Simulation summary

## (1 0 0)-oriented MgFeF4 surface (space group Cmmm, orthorhombic), 13.4 Å film
PBEsol results
work function: 5.5 eV